Calculated properties

formula  case  method  remark  result
Si(100)-(2×1) passivated with one F per dimer atom (two per dimer)  etch step (*Si)2(*SiF)SiF + H(g) → (*Si)(*SiF)SiHF + *Si• (H• breaking the Si-Si back bond), 1.18 nm² cell  r²SCAN+rVV10  this method missed its lab check on barriers; no saddle was found; semilocal DFT tends to lower or remove radicals' barriers  energy barrier from the start of the reaction path 0.00 eV
bare NiSi(010), in the setting Pnma, whose b is the shortest axis  etch step HCl(g) → Cl (on 2 Ni) + H (on 1 Si) (HCl breaking its H-Cl bond), 1.13 nm² cell  r²SCAN+rVV10  not checked against measurements; the surface is metastable, as it has a lower form  activation energy from the adsorbed state 0.00 eV; relative energy of the transition state, with the separated reactants as zero -0.41 eV; reverse barrier 1.17 eV; largest cumulative energy rise between any state and a later one on the reaction pathway 0.00 eV
bare NiO(100)  etch step CHF3(g) → CHF2 (near the surface, with no covalent bond to it) + F (on 1 Ni) (CHF3 breaking its C-F bond), 1.38 nm² cell  r²SCAN+rVV10  not checked against measurements; its electronic state is in doubt; no Hubbard U  activation energy from the adsorbed state 2.44 eV; relative energy of the transition state, with the separated reactants as zero 2.00 eV; reverse barrier 0.33 eV; largest cumulative energy rise between any state and a later one on the reaction pathway 2.44 eV
β-Si3N4(0001) with F and NH coverages of 6.0 and 6.0 nm⁻², respectively  ligand transfer F* + SiCl4 → Cl* + SiFCl3, which hands Cl to a top Si atom (originally bonded to 3 N and 1 F), 1.50 nm² cell  RPBE//r²SCAN+rVV10  r2SCAN+rVV10 missed its lab check on barriers  activation energy from the adsorbed state 2.94 eV; relative energy of the transition state, with the separated reactants as zero 3.18 eV; activation energy of the reverse reaction, measured from the adsorbed products 2.59 eV; highest overall barrier between any state and a later state, with the desorption step counted 3.18 eV
amorphous MoO3 with 4.1 OH per nm² (a model of molybdenum's native oxide)  reaction O-H* + Ru(dmpd)2 → O-Ru(dmpd)* + Hdmpd (Ru(dmpd)2 = bis(2,4-dimethylpentadienyl)ruthenium), 1.46 nm² cell  HSE06-D3(BJ)//r²SCAN+rVV10  r2SCAN+rVV10 missed its lab check on barriers; a structure isn't fully relaxed; from a constrained structure, not a true saddle; includes a surface proton's move; its electronic state is in doubt; one patch of a glass that a learned potential made  activation barrier from the adsorbed state 1.70 eV
pristine TiN(100)  reaction PhSH → SPh* + H* (by S-H scission, on the surface's metal atoms; PhSH = benzenethiol), 1.16 nm² cell  rev-vdW-DF2//r²SCAN+rVV10  r2SCAN+rVV10 missed its lab check on barriers; a structure isn't fully relaxed  activation barrier from the adsorbed state 0.39 eV; transition-state level, with the zero of energy at the separated reactants -0.64 eV
Co(0001) with 1.2 Cl per nm² on its terrace  etch step *Co + *Cl → CoCl(g) (the Co is an adatom, and takes Cl from the terrace), 0.84 nm² cell  r²SCAN+rVV10  not checked against measurements  ΔE‡ 0.28 eV; activation energy of the reverse reaction, measured from the adsorbed products 0.13 eV
AlN (10-10) surface, NH2:Al = 1:1 and H:N = 1:1 in the top layer, NH2 on Al and H on N  reaction N-AlMe2* + H → N-AlMe* + CH4 (ligand's removal by a hydrogen atom; following N-H* + AlMe3 → N-AlMe2* + CH4; the grafted Al is bonded to one N and one NH2 of the surface), 0.93 nm² cell  rev-vdW-DF2//r²SCAN+rVV10  not checked against measurements  activation energy from the adsorbed state 0.80 eV; ΔE‡ measured from the infinitely separated reactants 0.48 eV; reverse reaction barrier relative to the adsorbed product state 2.03 eV
hydrogen-covered germanium (001)-2×1 surface with its in-plane lattice parameter changed by −3.0%  reaction H* + H* → H2(g) (recombinative desorption) at the two atoms of one dimer (Ge-H and Ge-H), 2.41 nm² cell  HSE06-D3(BJ)//r²SCAN+rVV10 with a ωB97M-V cluster correction  r2SCAN+rVV10 missed its lab check on barriers  forward reaction barrier, E_a,fwd 2.51 eV; reverse reaction barrier relative to the adsorbed product state 1.13 eV
amorphous TiO2 with 4.1 OH/nm²  reaction butanal → butanal* (bound by its C and its O), 1.46 nm² cell  HSE06-D3(BJ)//r²SCAN+rVV10  r2SCAN+rVV10 missed its lab check on barriers; one patch of a glass that a learned potential made  activation barrier from the adsorbed state 0.54 eV; transition-state level, with the zero of energy at the separated reactants -0.69 eV
bare Cu(111)  reaction HfCp2Me2 → HfC11H13* + CH3* (HfCp2Me2 = bis(cyclopentadienyl)dimethylhafnium), 0.88 nm² cell  optB88-vdW//r²SCAN+rVV10  r2SCAN+rVV10 missed its lab check on barriers; from a constrained structure, not a true saddle  activation barrier from the adsorbed state 0.82 eV; transition-state level, with the zero of energy at the separated reactants -0.04 eV
amorphous SiO2 with 4.1 OH/nm²  reaction O-H* + HfCp(OMe)3 → O-Hf(OMe)3* + CpH (HfCp(OMe)3 = (cyclopentadienyl)trimethoxohafnium), 1.45 nm² cell  r²SCAN+rVV10  this method missed its lab check on barriers; one patch of a glass that a learned potential made; the adsorbed and transition states count from slightly different forms of the surface; the reference surface relaxed to a lower form; the slab has a lower form  activation barrier from the adsorbed state 1.04 eV
F-terminated m-HfO2(-111) (18.3 F nm⁻²)  etch step *HfF4 + *O + HF(g) + H2O(g) → *HfF4-F + *O-H + H2O(g) (HF splitting its H-F bond over HfF4 and O, with H2O as the proton's relay), at a site where one Hf atom starts bonded to O at 1.96, O at 1.98, O at 2.22, F at 2.01, F at 2.05, F at 2.14, F at 2.34 Å, 1.31 nm² cell  r²SCAN+rVV10  not checked against measurements; a barrierless path may exist; a better way to the gas may need less; a higher saddle may lie on the way; a lower path may exist; no saddle was found; other bonds change too; the surface is metastable, as it has a lower form  energy barrier from the start of the reaction path 2.47 eV
otherwise bare Si(001)-2×1 with a single-atomic-layer Ge termination  reaction SiH3* → SiH2* + H* (decomposition of an adsorbed fragment; the group's H moves to a surface Ge atom that is three or more bonds from its site, and its Si atom bonds to a surface Ge atom that is two bonds from its site) at the two atoms of one dimer (Ge-SiH3 and Ge-H), 2.36 nm² cell  rev-vdW-DF2//r²SCAN+rVV10  r2SCAN+rVV10 missed its lab check on barriers; a state with two lone dangling bonds may have a lower, spin-polarized form  forward reaction barrier, E_a,fwd 1.37 eV; reverse barrier 0.91 eV
pristine InP(110) surface  reaction SiMe3(NMe2) → SiMe3* + NMe2* (dissociative adsorption), 1.47 nm² cell  HSE06-D3(BJ)//r²SCAN+rVV10  r2SCAN+rVV10 missed its lab check on barriers  activation energy from the adsorbed state 1.37 eV; ΔE‡ measured from the infinitely separated reactants 0.10 eV; reverse barrier 0.94 eV; max(E_j − E_i) over all states i and later states j of the reaction path 1.37 eV
phosphosilicate glass with one P to eight Si (modelled as Si32P4O74)  reaction P-O + HF → P-F + H-O of one molecule with one P-O bond, at the bond with the lowest transition state found  r²SCAN on r²SCAN+rVV10 geometries  barely checked against measurements; the glass is a bond-switching model; probably about 0.2 eV too low, to judge by coupled cluster on molecules; a higher saddle may lie on the way; the molecule is no longer intact at the start; the H passes by way of another atom  energy barrier relative to the most stable pre-reaction complex at the bond 0.76 eV